DFT results

| Crystal | Space group | System | Functional | Remark | Result |
|---|---|---|---|---|---|
| GaInO4Zn | P2/m, No. 10 | defect pair of Al on the Zn site and N on the O site, cation-ordered supercell, global-minimum configuration found per charge state | DD-r2SCAN | not checked against measurements | algebraically smallest eigenvalue of P_ij, the elastic dipole tensor, in the 0 charge state (positive if the crystal expands) -6.6 eV; second-largest principal component of the elastic dipole tensor for charge state 0 (positive if the defect expands the lattice) -5.9 eV; largest principal value of the elastic dipole tensor in charge state 0 (positive for lattice expansion) -2.6 eV |
| amorphous Ga-Zn oxide (Ga:Zn = 1:5) | - | O vacancy (charge +1; the missing O was bonded to 1 Ga and 2 Zn; nearest metals Zn at 1.7 Å, Zn at 1.8 Å, Ga at 2.5 Å, Zn at 2.7 Å and Zn at 2.8 Å) | r2SCAN | not checked against measurements; a learned potential made the glass; this form is never the stable one in HSE06 | rms width of the whole ESR spectrum from In, Ga and H hyperfine coupling 0.5 mT; standard deviation of the complete electron paramagnetic resonance line shape from hyperfine coupling to all indium, gallium and hydrogen nuclei but the single largest contributor 0.4 mT; spin PR (fraction of the ~150-atom supercell) 0.061 |
| gaseous SnCl3(OMe)⁺ | - | doublet, cation of: trichloro(methoxo)tin | ωB97X-D3(BJ) | - | highest Hirshfeld spin population among the chlorine atoms 0.01; Hirshfeld spin population on the methoxo ligand 0.98 |
| gas-phase reaction Al(CH3CH(CH3)O)(CH3)2 + cyclo[NHSiH2NHSiH2] → Al(cyclo[NSiH2NHSiH2])(CH3)2 + CH3CH(CH3)OH | - | second reactant: a molecular model of a silazane ring of two Si; surface modeled: silicon nitride | transition-state theory with Eckart tunneling on r2SCAN-D4//ωB97X-D3(BJ) | not checked against measurements; a structure keeps a stray imaginary mode; overstated, as the saddle lies below the reactants | base-10 logarithm of the limiting high-pressure rate constant k_∞ in cm³ molecule⁻¹ s⁻¹ at 100 °C -13.0; base-10 logarithm of the limiting high-pressure rate constant k_∞ in cm³ molecule⁻¹ s⁻¹ at 200 °C -12.3; base-10 logarithm of the limiting high-pressure rate constant k_∞ in cm³ molecule⁻¹ s⁻¹ at 300 °C -12.2; base-10 logarithm of the limiting high-pressure rate constant k_∞ in cm³ molecule⁻¹ s⁻¹ at 400 °C -12.6 |
| scission of surface-bound CHC(O)CHCO into surface-bound OCCHCO and CH on Co(0001) | - | - | RPBE//rev-vdW-DF2 | not checked against measurements | reaction energy for separately adsorbed reactants and products -0.40 eV |
| amorphous SiO2 with 4.1 OH per nm² | - | etch step (*O)2SiF2 + HF(g) + NH3(g) → (*O)SiF3 + *OH + NH3(g) (HF breaking the Si-O back bond, with NH3 as the proton's relay), at a site where one Si atom starts bonded to F at 1.58, F at 1.58, O at 1.59, O at 1.61 Å, 1.45 nm² cell | r2SCAN+rVV10 | one patch of a glass that a learned potential made; one site of one small amorphous model; the reference surface relaxed to a lower form; the saddle covers only a later part of the step; the surface is metastable, as it has a lower form | Bader atomic charge of the reacting oxygen atom in the transition-state structure -1.52 e; Bader atomic charge of the reacting silicon atom in the transition-state structure 3.38 e; Bader atomic charge of the reacting fluorine atom in the transition-state structure -0.87 e; Bader atomic charge of the reacting nitrogen atom in the transition-state structure -1.11 e |
| pristine rhodium (111) substrate | - | O atom (bonded to H and C) of intact adsorbed HCOOH, adsorption density 1.01 nm⁻² | r2SCAN ΔSCF on r2SCAN+rVV10 geometries | at best metastable, as a reacted form is lower | O 1s core-level binding energy (CLBE, Fermi-level reference, aligned to one measured peak) 533.25 eV |
| adsorbed SiF2N(CH3)2 on Si-terminated CoSi2(111) | - | - | optB88-vdW//rev-vdW-DF2 | the same calculation in rev-vdW-DF2 missed its lab check | E_form relative to CH4, NH3, SiH4, HF and H2 gases -2.84 eV |
| stack of monoclinic HfO2(010) between TiN(001) electrodes with 3.7 more O per nm² | - | int. 1 | PBEsol | one small model of the interface; the same calculation in HSE06 failed its lab check | electron injection barrier from the gate Fermi level into the oxide conduction band 1.47 eV |
| first TS in the aqueous-phase, H3PO4-promoted hydrolysis of the Si-O bond of SiO2 modeled as the cluster Si(OSiH3)2(OH)-OSiH3 | - | 3 further explicit waters, etchant at 1 mol/L, associative path; at this point: Si-O forms | B3LYP-D4/C-PCM | - | distance between the central Si and the leaving O 1.633 Å; absolute value of the imaginary frequency 87 cm-1; internuclear distance of the nascent Si–O bond 2.220 Å; bond angle between the attacking and departing groups 80 deg |
| gas-phase dissociative electron attachment e⁻ + GaMe2(SH) → GaMe(SH)⁻ + CH3 | - | - | ωB97M-V//ωB97X-D3(BJ) | not checked against measurements | 0 K thermochemical limit for the reaction 1.51 eV |
| NH3 on Si(100)-(2×1) with each dimer atom capped by a single Br | - | 0.85 intact molecules per nm² | RPA@PBEsol//r2SCAN+rVV10 | not checked against measurements | adsorbate binding energy E_b (more negative = stronger binding) -0.13 eV |
| CH2CHCHCHCHCHCC on the (111) surface of copper | - | - | rev-vdW-DF2 | this method missed its lab check | energy of formation from CH4(g) and H2(g) 10.34 eV |
| substitutional Ti at a top-layer Al site of the Al/Ni-terminated NiAl(110) surface | - | - | BEEF-vdW on rescaled rev-vdW-DF2 geometries | the same calculation in rev-vdW-DF2 missed its lab check on pure metals | substitutional energy of Ti at the Al site (μ_Ti and μ_Al from the pure solids) 0.54 eV; E_seg (vs. equivalent site 4.2 Å deep, negative when this site is preferred) 0.05 eV |
| cubic In2O3 (space group Ia-3) in which H replaces 2.08% of the O atoms (9.5×10²⁰ cm⁻³) | - | without spin-orbit coupling, periodic arrangement of neutral dopant atoms, undoped bulk r2SCAN cell dimensions | LAK on r2SCAN geometries | the same calculation in HSE06 missed its lab check | Moss–Burstein shift from rigid-band filling of the pure host to the same electron concentration 1.184 eV; electron optical mass (pristine host, rigid-band model, same carrier concentration) 0.392 m₀; unscreened plasma frequency ħω_p (rigid-band model of the undoped host, same electron density) 1.83 eV |
| gaseous Sc(MeCp)3⁺ | - | doublet, cation of: tris(methylcyclopentadienyl)scandium | ωB97X-D3(BJ) | - | length of the shortest bond between central Sc and ligand C 2.499 Å; longest centre–ligand distance r_max(Sc–C) 2.532 Å; MeCp-Sc-MeCp angle 120 degrees |
| hydroxylated monoclinic ZrO2(-111), with 4.5 bridging OH per nm² | - | N atom (in C6H18N3O3Zr; bonded to 2 C and Zr, and to Zr of the surface; one of 2 alike) of the adsorbed product of the step O-Zr(NMe2)3* + O3 → O-Zr(NMe2)2(NMeCH2-OOOH)* (earlier: Zr(NMe2)4 binds at O-H and loses NMe2 as HNMe2), coverage 0.75 per nm² | r2SCAN ΔSCF on r2SCAN+rVV10 geometries | not checked against measurements; the product may have lower forms | nitrogen 1s binding energy minus that of nitrogen bonded to 2 carbon atoms and one zirconium atom in gaseous Zr(NMe2)4 -0.07 eV; N 1s core-level shift in the initial-state approximation, referenced to N with 2 C and one Zr as bonded neighbors in gaseous Zr[N(CH3)2]4 1.00 eV; final-state (screening) part of the N 1s shift (relative to N bonded to 2 C and Zr in gaseous Zr(NMe2)4) -1.07 eV |
| cleavage of the Ge-O bond in the Ge model cluster GeH(GeH3)2-OH by aqueous HCl | - | 3 extra explicit H2O, [preassociated etchant] = 1 M, associative mechanism | LC-ωPBE-D3(BJ)/SMD//B3LYP-D4 | this method missed its lab check | complexation free energy at 25 °C (reactant complex minus separated reactants) 5.7 kJ mol⁻¹; first transition-state Gibbs energy referenced to infinitely separated reactants (germanium–chlorine bond formation and 2 hydrogen transfers, 25 °C) 18.9 kJ mol⁻¹; free energy of the adduct intermediate relative to the isolated reactants at 25 °C -6.9 kJ mol⁻¹; G_rel of the product complex (25 °C, reference: infinitely separated reactants) -7.9 kJ mol⁻¹ |
| AlBW MAB phase | - | r²SCAN meta-GGA geometry, axes labelled b, a, c from longest to shortest | PBEsol + Boltzmann transport with a constant mean free path | not checked against measurements | relative resistivity change in a transverse magnetic field (orbital effect, averaged over three axes, B times mean free path of 100 T nm) 2.6 %; relative resistivity change in a transverse magnetic field (orbital effect, averaged over three axes, B times mean free path of 1000 T nm) 71 %; orbital Δρ/ρ (B ∥ I, three-axis average, Bℓ = 100 T nm) 1.2 %; orbital Δρ/ρ (B ∥ I, three-axis average, Bℓ = 1000 T nm) 22 % |
| Al3Zr | I4/mmm, No. 139 | native Al interstitial, (Al-Al)_Al dumbbell interstitial, ~⟨001⟩ orientation, D0₂₃ lattice | RPBE + dilute-defect thermodynamics with r2SCAN vibrations | not checked against measurements | log10 of the equilibrium defect site fraction (per lattice site) at 400 °C, on-stoichiometry -15.4; log10 of the equilibrium defect site fraction (per lattice site) at 400 °C, 0.2 at.% Al excess -13.0; log10 of the equilibrium defect site fraction (per lattice site) at 400 °C, 0.2 at.% Zr excess -17.3 |
| substitutional Bi on the Se site in freestanding 2H-MoSe2 monolayer | - | - | HSE06 | not checked against measurements | neutral-defect formation energy with μ_Bi and μ_Se from solid Bi and solid Se 2.33 eV |
| monoclinic Ga2O3 | - | native Ga interstitial, μ_tot(q = +3) = 0 μB, μ_tot(q = +2) = 1 μB | DD-r2SCAN | one charge is never the lowest (negative U); the host also self-traps holes; such values missed their lab check | vertical emission energy for radiative hole capture at charge state +2 2.62 eV |
| amorphous Ga-Zn oxide (Ga:Zn = 1:2) | - | O atom (neighbours Ga at 1.84 Å (which has 3 O), Zn at 1.88 Å (4 O), Zn at 1.88 Å (4 O); 3.22 Å from the defect) at an O vacancy holding one H (charge 0; as H on metal; the missing O was bonded to 3 Ga; nearest metals Ga at 1.7 Å, Ga at 1.9 Å, Ga at 2.1 Å, Zn at 2.6 Å and Zn at 3.4 Å) | r2SCAN | not checked against measurements; a learned potential made the glass; it may ionize in a larger cell; this form is never the stable one in HSE06 | ¹⁷O Fermi contact term -49.7 MHz; smallest-magnitude principal value of the ¹⁷O hyperfine tensor -38.1 MHz; ¹⁷O hyperfine tensor eigenvalue of second-largest magnitude -38.3 MHz; largest-magnitude ¹⁷O A-tensor principal component -72.6 MHz |
| 4H-SiC | P63mc | N on C's site next to interstitial N, 4H polytype, charge 0, Cs symmetry, local vibrational mode: the 2nd highest of 5 | RPBE at r2SCAN's lattice | - | harmonic vibrational frequency 1052 cm-1 |